First-principles data

| Compound | Space group | Functional | Calculated E_g [eV] |
|---|---|---|---|
| Cd5Mn2Fe8Ga6S28 | P1 | hybrid DFT (HSE06) | 2.18 |
| Cs2Sr(TeO4)(TeO3) | P3m1 | hybrid DFT (HSE06) | 4.31 |
| AuVSe3 | P-3m1 | r²SCAN+rVV10 | 0.00 |
| CO2 | C2 | hybrid DFT (HSE06) | 6.30 |